According to PW91, cubic CaF2 [Fm-3m, #225] (-0.5% biaxial strain in the (001) plane) (remark: doubtful) has a hole conductivity effective mass (directional harmonic mean) of 2.016 m_0.

According to PBE, Ca2ScNbO6 [P4/mmm] has a hole conductivity effective mass (directional harmonic mean) of 1.375 m_0.

At the SCAN level, a sheet of WTe2 shows a hole conductivity effective mass (directional harmonic mean) of 0.371 m_0.

According to PBE, cubic perovskite SnPbO3 [Pm-3m, #221] (remark: doubtful) has a hole conductivity effective mass (directional harmonic mean) of 1.503 m_0.

At the WC level, tetragonal TiO2 [P4_2/mnm, #136] (on the lattice of SnO2) shows a hole conductivity effective mass (directional harmonic mean) of 2.314 m_0. When unstrained TiO2 (anatase, I41/amd) is measured, the hole mass is 0.8 m_e (298 K).

According to PBEsol, andalusite (Al2SiO5) (+4.5% uniaxial strain along [001]) (remark: doubtful) has a hole conductivity effective mass (directional harmonic mean) of 3.140 m_0.

At the PBEsol level, YInN2 [R-3m] shows a hole conductivity effective mass (directional harmonic mean) of 0.605 m_0.

According to r²SCAN, B3PSb2 [P3m1] (+2% biaxial strain in the (0001) plane) has a hole conductivity effective mass (directional harmonic mean) of 0.208 m_0, an E_strain of 11.44 meV per atom and an average of the two in-plane principal stresses (tension taken as positive) of 5.524 GPa.

According to PBE, rhombohedral B2NP [R3m, #160] has a hole conductivity effective mass (directional harmonic mean) of 0.302 m_0, a G_VRH of 182.9 GPa, an E_VRH of 426.8 GPa, a second-order elastic constant C11 of 424.9 GPa and a second-order elastic constant C12 of 99.69 GPa.

According to optB88-vdW, cubic Ta2LiCsO6 [Fm-3m, #225] (remark: doubtful) has a hole conductivity effective mass (directional harmonic mean) of 1.544 m_0.

According to r²SCAN, tetragonal NaK3Cs2O2Te [P-4m2, #115] (remark: doubtful) has a hole conductivity effective mass (directional harmonic mean) of 1.127 m_0.

According to PBE, monoclinic TiBr4 [C2/c, #15] (+2.4% biaxial strain in the (001) plane) (remark: doubtful) has a hole conductivity effective mass (directional harmonic mean) of 1.047 m_0.

At the PBE level, orthorhombic Li2SiO3 [Cmc2_1, #36] (-1.6% biaxial strain in the (100) plane) shows a hole conductivity effective mass (directional harmonic mean) of 2.275 m_0.

At the mBJ level, orthorhombic MgSO4 [Cmcm, #63] (remark: doubtful) shows a hole conductivity effective mass (directional harmonic mean) of 2.586 m_0.

According to optB88-vdW, monoclinic TiCl4 [P2/c, #13] (on the lattice of HfCl4) has a hole conductivity effective mass (directional harmonic mean) of 2.564 m_0.

According to PBE, orthorhombic Al4GaP3As2 [Imm2, #44] (+1% biaxial strain in the (001) plane) has a hole conductivity effective mass (directional harmonic mean) of 0.421 m_0, an E_strain of 1.574 meV per atom and an average of the two in-plane principal stresses (tension taken as positive) of 1.157 GPa.